Task: estimate the r2SCAN result for CuBO3 (R-3c).
Answer: largest atomic moment 0.97 μB, magnetisation 0.00 T and lead of parallel spins over the best other order -168 meV per magnetic atom

Q: What does r2SCAN give for Er2TiIr2Si3 (Cmcm)?
A: The formation energy is -0.67 eV per atom.

Q: What does r²SCAN+U give for CrNbF6 (P-1)?
A: The largest atomic moment is 3.13 μB, the magnetisation is 0.50 T and the lead of parallel spins over the best other order is 4 meV per magnetic atom.

Task: estimate the r2SCAN result for NaHTe (P21/m).
Answer: shear modulus 7.2 GPa and Young's modulus 19 GPa

Q: What does rev-vdW-DF2 give for phosphorus pentachloride (P-43m)?
A: The density is 1.94 g/cm³.
When PCl5 (tetragonal, P4/n) is measured, the density is 2.1 g/cm³.

Task: estimate the r²SCAN+U+rVV10 result for CsCoBr3 (P63/mmc).
Answer: density 4.70 g/cm³ and energy above competing phases -13 meV/atom

Q: What does r²SCAN+rVV10 give for ZrIBr (R-3m)?
A: The volume is 27.9 Å³ per atom.

Task: estimate the r2SCAN result for Ca2EuCoO5 (P4mm).
Answer: magnetic moment 0.67 μB per atom